{"formula": "a shorted capacitor of wurtzite Al0.67Sc0.33N (0001) between Al(111) electrodes", "case": "8 cation planes thick, ordered alloy with zigzag chains of the rarer cation, fcc Al strained to fit the film, abrupt single-domain model, with 1/3 N added for each outermost cation at its top interface, polarized away from the top interface", "xc": "r²SCAN+rVV10", "remark": "not checked against measurements; an electrode reconstructed; an electrode reconstructed in the reference capacitor; includes any change in the interface's reconstruction", "uncorrected E_form relative to the stoichiometric interface, with the nitrogen chemical potential set by N2 at 0 K [eV per N added]": -2.79}